DFT-HSE06 predicts that a titanium substitutional on aluminum in wurtzite aluminum nitride has a distance between Ti and its nearest neighbor N in the +1 charge state of 1.91 Å, a Ti off-site displacement, q = +1 of 0.04 Å, a distance between Ti and its nearest neighbor N in the 0 charge state of 1.95 Å, a Ti off-site displacement, q = 0 of 0.11 Å, a distance between Ti and its nearest neighbor N in the -1 charge state of 2.06 Å and a Ti off-site displacement, q = -1 of 0.24 Å.